Simulation summary

[r²SCAN+rVV10] AuCsTe (Pmma, orthorhombic), (011) face, Te termination above Cs: surface energy σ = 0.29 J m-2
[DFT (r2SCAN)] Sm5Ir2 (C2/c), (100) surface, ending in Sm over Ir: surface energy σ = 0.99 J m-2
[DFT (r2SCAN)] MgH4C4O6 (C2/c, monoclinic), (110) face, H termination above O: surface energy σ = 0.79 J m-2
[DFT (r2SCAN)] Pd4Se (P-42_1c, tetragonal), (001) face, half a layer of Se termination above 2 Pd: surface energy σ = 1.20 J m-2
[r²SCAN+rVV10] InBa4O (Cmcm, orthorhombic), (100) face, InBa4O termination above InBa4O: surface energy σ = 0.53 J m-2
[DFT (r2SCAN)] Fe3Tl2S4 (Ibam, orthorhombic), (110) face, Tl termination above 2 S: surface energy σ = 0.55 J m-2
[DFT (r2SCAN)] PtNbGe (Pnma, orthorhombic), (210) face, Ge termination above Nb: surface energy σ = 1.46 J m-2
[DFT (r2SCAN)] Ba5Sr4 (I4/mmm), (100) surface, ending in Sr over 2 Ba and BaSr2: surface energy σ = 0.44 J m-2
[DFT (r2SCAN)] In5IrY (P4/mmm, tetragonal), (100) face, half a layer of In termination above YIrIn2: surface energy σ = 0.98 J m-2
[DFT (r2SCAN)] Sc5O7 (C2/m, monoclinic), (010) face, Sc5O7 termination above Sc5O7: surface energy σ = 1.96 J m-2
[DFT (r2SCAN)] In6PtSr (P4/mmm, tetragonal), (100) face, half a layer of In termination above SrPtIn2: surface energy σ = 0.85 J m-2
[DFT (r2SCAN)] Pt5Ni (P4/mmm, tetragonal), (103) face, Pt5Ni termination above Pt5Ni: surface energy σ = 1.72 J m-2